Computed values

bare (100) face of TiN, reaction 2 PC6H6O3* → PC6H6O2* + PC6H5O3* + HO* at a full inhibitor layer of phenylphosphonic acid (bound by PhPO3H2 → PC6H6O3* + ½ H2; 4.5 per nm²), 1.78 nm² cell / transition-state theory on r2SCAN+rVV10 (remark: this method missed its lab check on layers' densities and losses; a higher saddle may lie on the way; other bonds change too; the products may lie far above their lowest places; with estimated vibrations) / log10 kr (reverse reaction, kr in s⁻¹) at 250 °C: 8.0
amorphous HfO2 with 6.7 OH per nm², reaction C7H18NO3Si* + H* → C7H19NO3Si at a full inhibitor layer of (3-aminopropyl)triethoxysilane (bound by APTES + H* → SiC7H18NO2* + C2H6O; 1.7 per nm²), 1.19 nm² cell / transition-state theory on optB88-vdW//r2SCAN+rVV10 (remark: r2SCAN+rVV10 missed its lab check on layers' densities and losses; one patch of a glass that a learned potential made; the loss may only thin the layer; the reference surface relaxed to a lower form) / log10 of the site-normalized net reaction rate in s⁻¹ at 150 °C, with competing channels neglected: -24.8 / log10 of the site-normalized net reaction rate in s⁻¹ at 250 °C, with competing channels neglected: -15.7 / log10 of the site-normalized net reaction rate in s⁻¹ at 350 °C, with competing channels neglected: -9.6 / log10 of the site-normalized net reaction rate in s⁻¹ at 450 °C, with competing channels neglected: -5.1
low-cristobalite SiO2(101) carrying 4.9 surface-bound NH2 species per nm², reaction N-H* + Hf(MeCp)2Me(OMe) → N-Hf(MeCp)2Me* + MeOH (Hf(MeCp)2Me(OMe) = methoxo(methyl)bis(methylcyclopentadienyl)hafnium), 1.63 nm² cell / r2SCAN+rVV10 (remark: not checked against measurements; the slab has a lower form; the surface is metastable, as it has a lower form) / energy of the separated products relative to the separated reactants: 0.22 eV